First-principles data

Ru<sub>2</sub>AgCu<sub>3</sub> (space group Amm2), (010) slab, 3.8 Å film by HSE -> calculated VBM–CBM gap 0.00 eV
Cs<sub>2</sub>SnBr<sub>2</sub>Cl<sub>4</sub> (space group I4/mmm), selenium substituting for bromine, 1 in 8 by DD-r2SCANH -> calculated electronic gap between occupied and empty levels 3.487 eV, cell spin magnetic moment 1 μB, maximum local spin moment 0.558 μB
Ca<sub>3</sub>Pt<sub>2</sub>Au (space group Cmmm), (100) slab, 9.8 Å film by MACE-MPA-0 (machine-learned potential) -> E<sub>surf</sub> 0.62 J m⁻²
Mg2Hg3Zn2SbTe6 (space group P1), far pair by r²SCAN -> lattice parameter a 8.900 angstrom, cell length b 10.23 angstrom, unit cell dimension c 11.94 angstrom, minimum distance between the two antimony atoms 6.308 angstrom
ScCoTiSi<sub>2</sub> (space group C2/m) by r²SCAN -> E<sub>form</sub> -0.78 eV atom⁻¹
Au<sub>2</sub>Cu (space group I4/mmm), (001) slab, 21.9 Å film by r2SCAN+SOC -> electron work function 5.01 eV
Rb<sub>2</sub>CaZnF<sub>6</sub> (space group Fm-3m), neutral native fluorine interstitial, 40-atom cell by HSE -> calculated largest E<sub>g</sub> near the Fermi energy 4.606 eV, calculated electronic gap between occupied and empty levels 3.179 eV, cell spin magnetic moment 1 μB, maximum local spin moment 0.522 μB
CsAgAu<sub>2</sub>Se<sub>2</sub> (space group C2/m), neutral gold antisite on the silver site, 36-atom cell, from the pure elements by MS-PBEl (remark: doubtful: it includes the strain energy of another functional's geometry) -> E<sub>form</sub> 0.10 eV
Cd<sub>6</sub>SSe<sub>4</sub>Te (space group Cm), neutral sulfur antisite on the selenium site (site 1 of 4), 36-atom cell, from the pure elements by r²SCAN -> E<sub>form</sub> -0.11 eV
Pt5Al (space group P-62m), neutral Al vacancy, 36-atom cell by GGA-PBEsol -> DOS near E<sub>F</sub> (about ±0.4 eV) 1.077 states/eV per atom
Mg<sub>4</sub>PtPdGe<sub>2</sub> (space group P-6m2) by GGA-PBEsol -> atomic volume 17.6 Å^3/atom
NiAs-type magnesium telluride, (11-20) slab, 8.4 Å film by DFT-LDA (remark: doubtful: it includes the strain energy of another functional's geometry) -> E<sub>surf</sub> 0.47 J m⁻²
α-strontium metasilicate, lutetium substituting for strontium (site 2 of 2), 1 in 6 by SevenNet-0+D3(BJ) (machine-learned potential) -> substitution energy E<sub>sub</sub> 0.41 eV
Ca3PtAl3Sn2 (space group P-62m) by GGA-PBEsol -> E<sub>form</sub> -0.70 eV atom⁻¹
double perovskite Ca<sub>2</sub>CoTeO<sub>6</sub>, (010) slab, 11.2 Å film by HSE -> calculated VBM–CBM gap 2.45 eV
GaAl<sub>2</sub>B<sub>2</sub>N<sub>5</sub> (space group Imm2) by TM (remark: doubtful: it includes the strain energy of another functional's geometry) -> E<sub>form</sub> -0.94 eV atom⁻¹
CsLiI2 (space group P4/nmm), (001) surface, 10.5 Å film by PBEsol+SOC -> electron affinity χ 1.78 eV
Hg<sub>2</sub>STe (space group I-42d), (110) slab, 8.8 Å film by HSE -> calculated VBM–CBM gap 1.45 eV
VW3 (space group Fm-3m), (110) surface, 6.6 Å film by r²SCAN (remark: doubtful) -> DOS near E<sub>F</sub> (about ±0.2 eV) 0.941 states/eV per atom
TiPd<sub>9</sub>Al<sub>2</sub> (space group P4/mmm), silver substituting for palladium (site 3 of 4), 1 in 36 by r²SCAN -> lattice parameter a 3.902 angstrom, unit cell dimension c 11.54 angstrom, average bond length at the dopant site (12 nearest neighbors) 2.774 angstrom, relative change in volume per atom 0.328 %
NiAs-type barium monoxide, (10-10) slab, 6.5 Å film by HISS -> calculated VBM–CBM gap 2.39 eV [observed: bulk BaO (Fm-3m): band gap 4.2 eV (single crystal)]
Nb<sub>4</sub>AlGeC<sub>2</sub> (space group P-6m2) by HSE -> calculated VBM–CBM gap 0.00 eV
SrCaAuAl (space group Amm2), (010) slab, 8.7 Å film by r²SCAN -> E<sub>surf</sub> 0.65 J m⁻²
Y3Ir2RhZn3 (space group P-62m) by revTPSS -> DOS near E<sub>F</sub> (about ±0.4 eV) 0.500 states/eV per atom
Ir<sub>4</sub>Zn<sub>5</sub> (space group I4/mmm) by PET-OMat-S (machine-learned potential) (remark: without LO-TO splitting) -> maximum zone-center phonon frequency (no LO-TO splitting) 207 cm⁻¹
RbTiSe<sub>2</sub> (space group C2/c) by r²SCAN -> atomic volume 33.0 Å^3/atom
Tl<sub>4</sub>InBr<sub>5</sub> (space group I4/m), (100) slab, 10.3 Å film by GGA-PBEsol -> ionization potential (IP) 5.12 eV
ZrTi2N2O3 (space group C2/m), C substituting for N (next to 4 Ti), 1 in 12 by RS-DDH -> calculated largest E<sub>g</sub> near the Fermi energy 1.526 eV, calculated electronic gap between occupied and empty levels 1.526 eV, cell spin magnetic moment 1 μB, maximum local spin moment 0.328 μB
Zr<sub>2</sub>MoAu (space group P4/mmm), (110) slab, 7.2 Å film by HSE (remark: doubtful: it includes the strain energy of another functional's geometry) -> E<sub>surf</sub> 1.95 J m⁻²
CaCoO (space group P4<sub>2</sub>/mmc) by GGA-PBEsol -> net magnetic moment μ 0.33 μB/atom
MnFeAu8Zn6 (space group I4/mmm) by WC (remark: doubtful: it includes the strain energy of another functional's geometry) -> formation energy referenced to the P4/mmm phases of MnAu<sub>4</sub>Zn<sub>3</sub> and FeAu<sub>4</sub>Zn<sub>3</sub> 2.037 meV atom⁻¹
Te<sub>2</sub>As<sub>2</sub>S (space group R-3m), 2D sheet, 2 layers by rVV10 -> ionization potential (IP) 5.07 eV